- amorphous InGaZnO4 of low density (5.24 g/cm³), O atom (bonded to 1 In, 1 Ga and 1 Zn; 3.10 Å from the defect) at an O vacancy holding two H (charge +2; as one H on metal and a hydroxyl; the missing O was bonded to 2 In and 1 Ga; nearest metals Ga at 1.8 Å, In at 2.3 Å, In at 2.4 Å, Ga at 3.2 Å and In at 3.4 Å): LAK on r2SCAN geometries (remark: such values missed their lab check; a learned potential made the glass) nuclear quadrupole coupling constant C_Q of ¹⁷O 5.03 MHz
- a-InGaZnO (In:Ga:Zn = 1:3:2), O atom (bonded to 1 In and 2 Ga at 1.82 to 2.09 Å), quenched, defect-free, sample ID 2: DFT-r2SCAN (remark: such values missed their lab check; a learned potential made the glass) nuclear quadrupole coupling constant C_Q of ¹⁷O 4.47 MHz, quadrupole asymmetry parameter η 0.07
- a-InGaZnO (In:Ga:Zn = 2:1:1), O atom (bonded to 1 In, 2 Ga and 1 Zn; 3.06 Å from the defect) at an O vacancy holding one H (charge +1; as H on metal; the missing O was bonded to 2 Ga and 1 Zn; nearest metals Ga at 1.9 Å, Zn at 1.9 Å, Ga at 2.4 Å, Ga at 2.4 Å and Ga at 3.4 Å): LAK on r2SCAN geometries (remark: such values missed their lab check; a learned potential made the glass) nuclear quadrupole coupling constant C_Q of ¹⁷O -1.42 MHz
- amorphous In2O3, O atom (bonded to 3 In; 3.10 Å from the defect) at an O vacancy (charge 0; the missing O was bonded to 4 In; nearest metals In at 2.0 Å, In at 2.0 Å, In at 2.4 Å, In at 2.7 Å and In at 4.0 Å): LAK on r2SCAN geometries (remark: such values missed their lab check; a learned potential made the glass; it may ionize in a larger cell) nuclear quadrupole coupling constant C_Q of ¹⁷O 4.20 MHz